{"compound": "clean TiN (100) facet", "system": "tricarbonyl(cycloheptatriene)molybdenum adsorbed on a full inhibitor layer of aniline (bound by aniline → C6H6N* + ½ H2; 4.5 per nm²), 1.78 nm² cell", "method": "r2SCAN+rVV10", "remark": "not checked against measurements", "E_ads of the molecule (negative = bound) [eV]": -0.52}